the transition state in the aqueous cleavage of the In-N bond of InCl2(H2O)-NHIn(OH)2(H2O) (a cluster model of InN) by acid hydrolysis with H3O⁺, 3 further explicit waters, etchant at 1 mol/L, hydrolysis; at this point: In-N breaks and H transfer by B3LYP-D4/C-PCM => In-N distance (bond to the leaving group) 2.880 Å, magnitude of the imaginary frequency 179 cm-1
intermediate (INT) along the aqueous-phase pathway for In–N bond breaking by the HF2⁻ anion in the In(NH2)2(NH3)-NHIn(NH2)2(NH3) cluster model of InN, 3 further explicit waters, etchant at 1 mol/L, a path on which the metal first binds the new group; at this point: with the bond whole and a new group other than water on the metal by B3LYP-D4/C-PCM => In-N distance (bond to the leaving group) 2.249 Å